Simulation summary

| Crystal | Symmetry | Case | Method | Remark | ⁶⁹Ga quadrupolar coupling constant C_Q [MHz] | Voronoi atomic spin population ρ [electrons] |
|---|---|---|---|---|---|---|
| GaN | - | W_i defect, charge +1, spin 1/2, about Cs symmetry, nucleus: Ga with 4 N at 1.93 to 1.95 Å, 4.96 Å from the atom with the most spin, mean of 2 alike | DD-PBE0 on HSE06 geometries | - | -6.72 | 0.002 |
| beta-Ga2O3 | C2/m | Hf on Ga's site next to a vacancy of Ga, charge -1, spin 1/2, on the Ga site with 4 O at a mean 1.84 Å and the Ga site with 4 O at a mean 1.84 Å, about Cs symmetry, nucleus: Ga with 4 O at 1.83 to 1.86 Å, 3.27 Å from the atom with the most spin, mean of 2 alike | PBEsol on HSE06 geometries | this charge is never the stable one | 13.6 | -0.001 |